* Lu6Ga2N (Fm-3m, No. 225): r²SCAN bulk elastic modulus 74 GPa
* Nb2Rh (Fmmm, No. 69): HSE06 bulk elastic modulus 215 GPa